Computed values

| Compound | Symmetry | Case | Theory | Remark | Result |
|---|---|---|---|---|---|
| orthorhombic perovskite ScVO₃ (001) | - | O-terminated, with 2 O and Sc beneath, from the bulk band edges | r2SCAN+U | - | conduction band minimum below the vacuum level 3.24 eV |
| NaBa₄Sb₃O₁₂ | No. 229 | hydrogen interstitial | hybrid DFT (HSE06) | further charges may be stable | transition level (+1/−1) above Ev 3.43 eV; transition level (+1/−1) below Ec 0.15 eV |
| SnO (120) | No. 31 | O-terminated, with Sn beneath | r2SCAN+rVV10 | - | shift of the outer O atoms toward the vacuum, relative to the slab midplane -0.42 angstrom |
| GeO | Pca21 | S on O's site, in the growth that favours it most | r2SCAN+rVV10 with HSE06 band edges | further charges may be stable | formation energy in the 0 charge state with the Fermi level at the valence band maximum 0.61 eV; formation energy in the -2 charge state with the Fermi level at the valence band maximum 5.08 eV |
| Rb₃MnF₅ | No. 140 | neutral vacant fluorine site, site 16l at 0.15 0.65 0.35, F-rich | r2SCAN+U | - | change in net magnetic moment 1 Bohr magnetons |
| Mg0.631Zn0.369O | Fm-3m | random alloy | DFT (r2SCAN) | - | volume per atom 9.4 A^3/atom |
| Sr₃YMg₄ (001) | No. 123 | Mg-terminated, with Sr beneath | DFT (r2SCAN) | - | vacuum work function 3.37 eV |
| GaAlSb₂ (001) | No. 122 | terminated by a half-occupied layer of Sb, with GaAl beneath, from the bulk band edges | r2SCAN+rVV10 | - | IP 4.93 eV |
| HgCd2SeS2 | Cmc21 | (310) surface, ending in HgCd2SeS2 over HgCd2SeS2, from the bulk band edges | r2SCAN+rVV10 | - | conduction band minimum below the vacuum level 5.25 eV |
| KErO2 | R-3m | interstitial H, in the growth that favours it most | r2SCAN with HSE06 band edges | - | formation energy in the +1 charge state with the Fermi level at the valence band maximum -1.34 eV; formation energy in the -1 charge state with the Fermi level at the valence band maximum 5.96 eV |
| Zn₂FeAl₃O₈ (011̄5) | No. 166 | terminated by a half-occupied layer of Al, with 2 O beneath | r2SCAN+U | - | surface energy σ 1.94 J m⁻² |
| sphalerite-type CdTe | - | complex of indium substituting for cadmium and chlorine substituting for tellurium | DFT (r2SCAN) | - | energy of the lowest-lying structure found with net charge +2 and pair distance 5.44 Å, referenced to the closest pair -0.25 eV |